Simulation summary

## Ti<sub>2</sub>TaAlIr<sub>4</sub>Co<sub>8</sub> (Fmm2)
r2SCAN results
unit-cell parameter a: 7.251 angstrom
lattice constant b: 7.609 angstrom
c-axis lattice parameter: 14.80 angstrom
mass per unit volume: 12.56 g/cm^3
avg. NN distance r<sub>NN</sub>: 2.533 angstrom

## NbVB2 (Amm2)
r2SCAN results
unit-cell parameter a: 3.067 angstrom
lattice constant b: 3.179 angstrom
c-axis lattice parameter: 8.426 angstrom
mass per unit volume: 6.690 g/cm^3
avg. NN distance r<sub>NN</sub>: 2.072 angstrom

## Fe<sub>2</sub>Pd<sub>3</sub>Ni<sub>3</sub> intermetallic (Pm), (001) plane strained biaxially by +1.5%
PBEsol results
unit-cell parameter a: 4.492 angstrom
lattice constant b: 2.675 angstrom
c-axis lattice parameter: 8.550 angstrom
mass per unit volume: 10.03 g/cm^3
avg. NN distance r<sub>NN</sub>: 2.518 angstrom
minimum first-shell distance around Fe: 2.451 angstrom

## V<sub>3</sub>Mo<sub>4</sub> intermetallic (R-3)
r2SCAN results
unit-cell parameter a: 11.50 angstrom
c-axis lattice parameter: 5.330 angstrom
mass per unit volume: 8.753 g/cm^3
avg. NN distance r<sub>NN</sub>: 2.647 angstrom

## Pd<sub>2</sub>CuIn intermetallic (P4/mmm)
r2SCAN results
unit-cell parameter a: 4.062 angstrom
c-axis lattice parameter: 3.695 angstrom
mass per unit volume: 10.66 g/cm^3
avg. NN distance r<sub>NN</sub>: 2.746 angstrom

## La<sub>2</sub>Pd<sub>4</sub>GaAl<sub>3</sub> intermetallic (P-4m2), -2.4% [001] uniaxial strain
r2SCAN results
unit-cell parameter a: 4.497 angstrom
c-axis lattice parameter: 9.708 angstrom
mass per unit volume: 7.224 g/cm^3
avg. NN distance r<sub>NN</sub>: 2.663 angstrom
minimum first-shell distance around Pd: 2.467 angstrom
maximum first-shell bond length around palladium: 2.564 angstrom

## Mg2Zn2SiGeO8 (Cm)
PBEsol results
unit-cell parameter a: 10.33 angstrom
lattice constant b: 6.014 angstrom
c-axis lattice parameter: 6.893 angstrom
mass per unit volume: 4.228 g/cm^3
avg. NN distance r<sub>NN</sub>: 1.776 angstrom
β (conventional cell): 131.5 degrees

## CaOF (C2/m), (001) plane strained biaxially by +1.2%
HSE06 results
unit-cell parameter a: 6.507 angstrom
lattice constant b: 3.973 angstrom
c-axis lattice parameter: 6.261 angstrom
mass per unit volume: 3.112 g/cm^3
avg. NN distance r<sub>NN</sub>: 2.061 angstrom
minimum first-shell distance around Ca: 2.353 angstrom

## FeCo<sub>10</sub>Ni intermetallic (Pmm2), at 5 GPa
PBEsol results
unit-cell parameter a: 2.442 angstrom
lattice constant b: 11.89 angstrom
c-axis lattice parameter: 4.229 angstrom
mass per unit volume: 9.515 g/cm^3
avg. NN distance r<sub>NN</sub>: 2.419 angstrom
minimum first-shell distance around Co: 2.410 angstrom

## AlIn2GaP3Sb (Pm)
HSE06 results
unit-cell parameter a: 7.158 angstrom
lattice constant b: 4.139 angstrom
c-axis lattice parameter: 7.177 angstrom
mass per unit volume: 4.482 g/cm^3
avg. NN distance r<sub>NN</sub>: 2.446 angstrom
β (conventional cell): 109.5 degrees

## Rh<sub>2</sub>Li<sub>3</sub> intermetallic (R-3m), at 4 GPa
r2SCAN results
unit-cell parameter a: 2.684 angstrom
c-axis lattice parameter: 33.81 angstrom
mass per unit volume: 5.353 g/cm^3
avg. NN distance r<sub>NN</sub>: 2.606 angstrom
mean distance between the lithium site and the 12 closest atoms: 2.746 angstrom

## rock-salt HgTe (Fm-3m), at 4 GPa
r2SCAN results
unit-cell parameter a: 5.969 angstrom
mass per unit volume: 10.25 g/cm^3
avg. NN distance r<sub>NN</sub>: 2.985 angstrom
minimum first-shell distance around Hg: 2.985 angstrom
maximum first-shell bond length around mercury: 2.985 angstrom
volume change: -6.169 %
expt.: HgTe (F-43m) at ambient pressure: density 8.17 g/cm³

## Zr<sub>2</sub>Sn<sub>3</sub>S<sub>2</sub>Se<sub>8</sub> (P3m1)
r2SCAN+D3(BJ) results
unit-cell parameter a: 3.783 angstrom
c-axis lattice parameter: 30.70 angstrom
mass per unit volume: 5.390 g/cm^3
avg. NN distance r<sub>NN</sub>: 2.669 angstrom

## Cs<sub>4</sub>Ca<sub>2</sub>Cl<sub>4</sub>IBr<sub>3</sub> (Amm2)
HSE06 results
unit-cell parameter a: 7.718 angstrom
lattice constant b: 7.720 angstrom
c-axis lattice parameter: 18.56 angstrom
mass per unit volume: 3.363 g/cm^3
avg. NN distance r<sub>NN</sub>: 3.080 angstrom
minimum first-shell distance around Cl: 2.726 angstrom

## Cd<sub>4</sub>SSe<sub>2</sub>Te (Pmm2), at 2 GPa
r2SCAN results
unit-cell parameter a: 4.322 angstrom
lattice constant b: 8.661 angstrom
c-axis lattice parameter: 6.063 angstrom
mass per unit volume: 5.614 g/cm^3
avg. NN distance r<sub>NN</sub>: 2.598 angstrom
mean distance between the cadmium site and the 4 closest atoms: 2.646 angstrom

## FePtPd<sub>2</sub> intermetallic (P3m1), parallel spin alignment
PBEsol results
unit-cell parameter a: 2.711 angstrom
c-axis lattice parameter: 8.824 angstrom
mass per unit volume: 13.71 g/cm^3
avg. NN distance r<sub>NN</sub>: 2.623 angstrom